Computed values

When hexagonal Al3SiTh2 (P6/mmm) is calculated with DFT-r2SCAN, the formation energy is -0.55 eV/atom.
We ran DFT-r2SCAN on orthorhombic O12Sc2W3 (Pbcn) and found that its electron polaron level below the CBM is 1.83 eV and its self-trapping energy of the electron polaron is 0.54 eV.
We ran DFT-r2SCAN on CeRh2GeSi (I4mm) and found that its volume is 17.5 Å³/atom.
We ran DFT-r2SCAN on cubic GaLiMgPd (F-43m) and found that its ρ_calc is 5.73 g/cm³, its formation energy ΔEcp relative to the most competing phases is -7 meV/atom, its cohesive energy is 3.12 eV/atom and its electronic density of states at the Fermi level N(EF) is 0.31 per eV per atom.
We ran r2SCAN+rVV10 on Hf4N5 (I4/m) and found that its shear modulus G is 154 GPa and its elastic modulus (E) is 379 GPa.
When Ba2Ti13O22 (Cc) is calculated with r2SCAN+U, the shear modulus G is 81 GPa and the elastic modulus (E) is 207 GPa.
We ran DFT-r2SCAN on Sc2Fe3Ir (R-3m) and found that its ρ_calc is 8.15 g/cm³, its formation energy ΔEcp relative to the most competing phases is -20 meV/atom, its cohesive energy is 5.34 eV/atom and its electronic density of states at the Fermi level N(EF) is 0.38 per eV per atom.
When Hf3GeC2 (P63/mmc) is calculated with DFT-r2SCAN, the magnetic moment is 0.00 μ_B/atom.
We ran r2SCAN+U on the (100) surface of Ni2TiO4 (Fd-3m) (remark: may be polar) and found that its E_surf is 2.22 J m-2.
When orthorhombic In3Nd2Rh4 (Cmce) is calculated with DFT-r2SCAN, the volume is 20.1 Å³/atom.
When tetragonal AgGa3Nd (I4mm) is calculated with r2SCAN+rVV10, the bulk modulus K is 88 GPa.
We ran DFT-r2SCAN on orthorhombic B2Ir2Y (Fddd) and found that its formation energy is -0.84 eV/atom.
When CaMnFeGe2 (I-4m2) is calculated with DFT-r2SCAN, the bulk modulus K is 76 GPa.
When monoclinic O9P2Sr2V (Cc) is calculated with DFT-r2SCAN (remark: the magnetic order is undecided), the largest atom-resolved magnetic moment is 0.73 Bohr magnetons, the magnetic polarization J is 0.07 T and the ferromagnetic stabilization energy relative to the lowest competing magnetic order is 0.0 meV per magnetic atom.
When the (111) surface of NbPd6Al (P4/mmm) is calculated with DFT-r2SCAN, the E_vac − EF is 4.58 eV.
We ran DFT-r2SCAN on tetragonal HgLiPS4 (I-4) and found that its energy separation to the next conduction band at the CBM is 0.98 eV, its minimum energy spacing between the highest and second-highest valence bands near the band edge is 0.38 eV, its effective hole mass mh* along the direction of smallest mass is 1.17 m_0, its mh* along the heaviest direction is 1.19 m_0, its absolute VBM offset between spin channels is 0.00 eV and its VB1–VB2 splitting at the VBM is 0.49 eV.